| Compound | Symmetry | Method | Result |
|---|---|---|---|
| tetragonal Cs2 I4 Sr1 | I4/mmm, #139 | r²SCAN+rVV10 | lowest optical phonon frequency 37 cm^-1; phonon ω_max 119 cm^-1 |
| TaO2F | Pmma | r²SCAN+rVV10 | lowest optical phonon frequency -46 cm^-1; max. Gamma-point phonon frequency (incl. LO/TO splitting) 1052 cm^-1 |
| tetragonal Be2 La1 N2 | I4/mcm, #140 | r²SCAN | lowest optical phonon frequency 101 cm^-1; highest zone-centre vibrational wavenumber excluding the longitudinal-optical (LO) shift 1133 cm^-1; r.m.s. frequency √⟨ω²⟩ of the vibrational modes 581 cm^-1 |
| trigonal I6 Ra2 Sr1 | P-3m1, #164 | r²SCAN+rVV10 | lowest optical phonon frequency 28 cm^-1; phonon ω_max 132 cm^-1 |
| orthorhombic C1 O4 Ta1 | Cmmm, #65 | r²SCAN+D4 | lowest optical phonon frequency 53 cm^-1; max. Gamma-point phonon frequency (incl. LO/TO splitting) 1805 cm^-1; summed width of the hyperbolic frequency windows 755 cm^-1; lowest polar transverse optical phonon frequency ω_TO 121 cm^-1 |
| trigonal dilithium hexafluorozirconate | - | r²SCAN+rVV10 | lowest optical phonon frequency 162 cm^-1; max. Gamma-point phonon frequency (incl. LO/TO splitting) 643 cm^-1; summed width of the hyperbolic frequency windows 137 cm^-1 |
| hexagonal Ge19 Rh30 Sc6 | P-6, #174 | r²SCAN | lowest optical phonon frequency 47 cm^-1; highest zone-centre vibrational wavenumber excluding the longitudinal-optical (LO) shift 305 cm^-1; vibrational frequency of scandium moving in phase with its own copies 122 cm^-1 |
| beta-strontium dibromide | - | r²SCAN+rVV10 | lowest optical phonon frequency 111 cm^-1; phonon ω_max 173 cm^-1 |
| orthorhombic B2 O6 S1 | Ibam, #72 | r²SCAN+rVV10 | lowest optical phonon frequency 50 cm^-1; max. Gamma-point phonon frequency (incl. LO/TO splitting) 1467 cm^-1; summed width of the hyperbolic frequency windows 799 cm^-1; lowest polar transverse optical phonon frequency ω_TO 186 cm^-1 |
| monoclinic zirconium chloride | P2/c, #13 | r²SCAN+rVV10 | lowest optical phonon frequency 47 cm^-1; max. Gamma-point phonon frequency (incl. LO/TO splitting) 432 cm^-1 |
| monoclinic B1 Bi1 F6 | Cm, #8 | r²SCAN+rVV10 | lowest optical phonon frequency 22 cm^-1; max. Gamma-point phonon frequency (incl. LO/TO splitting) 1238 cm^-1; summed width of the hyperbolic frequency windows 458 cm^-1; lowest polar transverse optical phonon frequency ω_TO 22 cm^-1 |
| LaRh2Ge7 | Cmmm | r²SCAN | lowest optical phonon frequency 28 cm^-1; highest zone-centre vibrational wavenumber excluding the longitudinal-optical (LO) shift 277 cm^-1; vibrational frequency of lanthanum moving in phase with its own copies 64 cm^-1 |
| cubic F6 Na1 Rb2 Tl1 | Fm-3m, #225 | r²SCAN | lowest optical phonon frequency -33 cm^-1 |
| trigonal Pb3 Po2 Se1 | P-3m1, #164 | r²SCAN+rVV10 | lowest optical phonon frequency 21 cm^-1; max. Gamma-point phonon frequency (incl. LO/TO splitting) 131 cm^-1 |
| rock-salt potassium fluoride | - | r²SCAN | lowest optical phonon frequency 193 cm^-1; width of the range with a negative dielectric constant within the 30–330 cm⁻¹ window 131 cm^-1 |
| orthorhombic potassium tetraselenotungstate | Pnma, #62 | r²SCAN+rVV10 | lowest optical phonon frequency 18 cm^-1; max. Gamma-point phonon frequency (incl. LO/TO splitting) 331 cm^-1; vibrational frequency of potassium moving in phase with its own copies 97 cm^-1 |
| monoclinic thallic chloride | C2/m, #12 | r²SCAN+rVV10 | lowest optical phonon frequency 38 cm^-1; max. Gamma-point phonon frequency (incl. LO/TO splitting) 258 cm^-1; summed width of the hyperbolic frequency windows 75 cm^-1; lowest polar transverse optical phonon frequency ω_TO 80 cm^-1 |
| monoclinic Ge1 Pb2 S4 | P21/c, #14 | r²SCAN+rVV10 | lowest optical phonon frequency 28 cm^-1; max. Gamma-point phonon frequency (incl. LO/TO splitting) 419 cm^-1 |
| monoclinic dibismuth triselenide | C2/m, #12 | r²SCAN+rVV10 | lowest optical phonon frequency 39 cm^-1; max. Gamma-point phonon frequency (incl. LO/TO splitting) 174 cm^-1 |
| tetragonal Ba1 F6 Hg2 | I4/mmm, #139 | r²SCAN | lowest optical phonon frequency -42 cm^-1 |
| orthorhombic thallium monofluoride | Pmmn, #59 | r²SCAN | lowest optical phonon frequency -10 cm^-1 |
| tetragonal silicon dicarbodiimide | P-4, #81 | r²SCAN+rVV10 | lowest optical phonon frequency 135 cm^-1; max. Gamma-point phonon frequency (incl. LO/TO splitting) 2346 cm^-1; summed width of the hyperbolic frequency windows 339 cm^-1 |
| HgCN2 | P21/c | r²SCAN+D4 | lowest optical phonon frequency 32 cm^-1; max. Gamma-point phonon frequency (incl. LO/TO splitting) 2213 cm^-1; summed width of the hyperbolic frequency windows 307 cm^-1; lowest polar transverse optical phonon frequency ω_TO 54 cm^-1 |
| SrSO4 | P21/c | r²SCAN+rVV10 | lowest optical phonon frequency 79 cm^-1; max. Gamma-point phonon frequency (incl. LO/TO splitting) 1247 cm^-1; summed width of the hyperbolic frequency windows 313 cm^-1; lowest polar transverse optical phonon frequency ω_TO 112 cm^-1 |